Calculated properties

With EAM (force field), we obtain for NiAgCu3(11-20) (R3m) (6.5 Å thick layer) a surface energy of 1.4 J/m².
Calculations on ordered Ti0.75Zr0.25O2 (I-42m) with PBEsol yield a formation energy of -3.2 eV per atom.
Calculations on neutral antisite tellurium on the cadmium sublattice (TeCd) (site 2 of 4) in Cd4Zn4Se7Te (Pm) (supercell of 32 atoms) with r2SCAN yield a theoretical widest gap near the Fermi level of 0.422 eV and a theoretical gap between filled and empty levels of 0.422 eV.
Calculations on a sulfur atom occupying a selenium lattice site (SSe) (site 2 of 4) in BiSb3Se4Te2 (Cm) (substituted fraction x = 1/12) with HSE06+D3(BJ) (remark: doubtful: it includes the strain energy of another functional's geometry) yield a substitution energy of 0.0 eV.
Calculations on a neutral lanthanum-site vacancy (VLa) in La2NiGeO6 (C2/m) (supercell of 30 atoms) with PBEsol (remark: not the ground state) yield a theoretical gap between filled and empty levels of 0.000 eV.
With r2SCAN, we obtain for Sb substituting for Se (site 1 of 4) in Zn3SSe2 (Cm) (1 in 12) a theoretical widest gap near the Fermi level of 1.436 eV and a theoretical gap between filled and empty levels of 0.000 eV.
With HISS, we obtain for ordered CdSe0.2Te0.8(100) (Imm2) (9.1 Å thick layer) an electron affinity of 3.7 eV.
Calculations on neutral antisite gallium on the vanadium sublattice (Ga_V) in VMo3Ga2C2 (P3m1) (32-atom simulation cell, with respect to the elemental phases) with PET-OMat-S (machine-learned potential) yield a formation energy of 2.9 eV.
With r2SCAN+rVV10, we obtain for an ultrathin sheet of InAlS3 (Cmc21) (3 ML) an electron affinity of 4.5 eV.
Calculations on PrPdGa (Pnma) with MS0 yield a magnetic moment of 0.8 μB per atom.
Calculations on wurtzite-derived Mg2SbN3(100) (5.1 Å thick layer) with HSE06 yield a mean distance to the nearest neighbour of 1.980 Å, a distance between the film's outermost nuclei of 3.294 Å and a shortest distance between two atoms of 1.944 Å.
Calculations on V substituting for Ta in Ba2HoTaO6 (Fm-3m) (1 in 4) with PBEsol0 (remark: doubtful) yield a theoretical widest gap near the Fermi level of 3.868 eV and a theoretical gap between filled and empty levels of 3.868 eV.
Calculations on an ultrathin sheet of ordered WSe0.5Te1.5 (P21/m) (2 ML) with r2SCAN+rVV10 yield a theoretical smallest direct gap of 1.173 eV.
Calculations on SnNbVS6 (P3m1) with rVV10 yield a density of states within about 0.4 eV of the Fermi level of 0.483 states/eV per atom, a spin polarisation near the Fermi level of 47.66 % and a largest spin moment on one atom of 1.130 μB.
Calculations on Ti2CuAl (Pmmm) with PBEsol yield a density of states within about 0.4 eV of the Fermi level of 0.892 states/eV per atom.
Calculations on Hf2RuSi2(010) (C2/m) (6.0 Å thick layer) with optB88-vdW yield a density of states within about 0.2 eV of the Fermi level of 0.945 states/eV per atom.
Calculations on an aluminum atom occupying a zinc lattice site (AlZn) in Au7Zn (Fm-3m) (substituted fraction x = 1/4) with MS-B86bl yield a density of states within about 0.4 eV of the Fermi level of 0.313 states/eV per atom.
With HSE06, we obtain for a zirconium atom occupying a barium lattice site (ZrBa) in BaAg2In2 (Cmme) (substituted fraction x = 1/6) a density of states within about 0.4 eV of the Fermi level of 0.520 states/eV per atom.
Calculations on Y2ZrZn3(10-10) (P-3m1) (12.6 Å thick layer) with HISS yield a work function of 3.1 eV.
With HSE06, we obtain for IrZn8(100) (I4/mmm) (16.3 Å thick layer) (remark: doubtful: it includes the strain energy of another functional's geometry) a surface energy of 0.9 J/m².
With PBEsol, we obtain for a copper atom occupying a palladium lattice site (CuPd) in FeSi-type PdAl (substituted fraction x = 1/16) (remark: doubtful) a substitution energy of 1.2 eV.
With r2SCAN, we obtain for Mo6Ag(010) (Fmmm) (4.4 Å thick layer) a density of states within about 0.2 eV of the Fermi level of 0.900 states/eV per atom.
With LDA, we obtain for the (110) surface of ScZr2Fe (Pnma) (7.7 Å film) (remark: doubtful: it includes the strain energy of another functional's geometry) a surface energy of 1.9 J/m².
With MS-B86bl, we obtain for the (100) surface of CaScTaIr2 (I-4m2) (4.3 Å film) a work function of 3.2 eV.